Computed values

With r²SCAN molecular dynamics, we obtain for one impact of a neutral 50 eV Ar atom on α-quartz SiO2(0001) with 9.7 geminal silanols per nm², after adding 5.6 HF per nm² (incident along the normal, aimed at a point 0.1 Å from the highest Si atom, on a line that passes 0.63 Å from O 3.1 Å above the top and 0.63 Å from H 2.6 Å above the top, slab at 0 K, at the moment of the greatest force on the projectile) (remark: one trajectory, not a mean) a force on the projectile of 35.6 eV/Å, a distance from the projectile to the nearest O atom of 1.48 Å and a depth of the projectile (below the host's highest atom, negative above it) of -4.09 Å.
With r²SCAN molecular dynamics, we obtain for one impact of a neutral 50 eV Ar atom on Mo(110), with half a layer of O in threefold hollows (2×1) (incident at 30° from the normal, on a line that passes 0.18 Å from Mo at the top and 1.82 Å from O 1.1 Å above the top, slab at 0 K, at the moment of the greatest force on the projectile) (remark: one trajectory, not a mean) a force on the projectile of 124.5 eV/Å, a distance from the projectile to the nearest Mo atom of 1.36 Å, a depth of the projectile (below the host's highest atom, negative above it) of -1.14 Å and a kinetic energy of the projectile of 5.48 eV.
With r²SCAN molecular dynamics, we obtain for one impact of a neutral 25 eV Ar atom on uncovered MgO(100) substrate (incident along the normal, on a line that passes 0.62 Å from O at the top and 1.48 Å from Mg at the top, slab at 0 K, at the moment of the greatest force on the projectile) (remark: one trajectory, not a mean) a force on the projectile of 22.0 eV/Å, a distance from the projectile to the nearest O atom of 1.69 Å and a depth of the projectile (below the host's highest atom, negative above it) of -1.19 Å.
With r²SCAN molecular dynamics, we obtain for one impact of a neutral 50 eV Xe atom on m-HfO2(-111) fluorinated to 18.3 F atoms/nm² (normal incidence, impact parameter 1.14 Å to F (1.0 Å above the top) and 1.30 Å to Hf (0.5 Å below the top), slab at 0 K, at the instant of peak force on the projectile) (remark: one trajectory, not a mean) a force on the projectile of 39.9 eV/Å, a distance from the projectile to the nearest Hf atom of 1.97 Å, a depth of the projectile (below the host's highest atom, negative above it) of -0.72 Å and a kinetic energy of the projectile of 16.30 eV.